- Ti on the Cu site at the (101)[010] symmetric tilt grain boundary in θ-CuAl₂, on a Cu site at a distance of 1.3 Å from the grain boundary plane, 1 solute atom per 0.92 nm² of boundary: DFT (r2SCAN) (remark: not checked against measurements; a lower structure of the clean boundary exists; the solute relaxes over 1 Å off that site) solute binding energy relative to a substitutional site in bulk CuAl₂, negative if bound -0.43 eV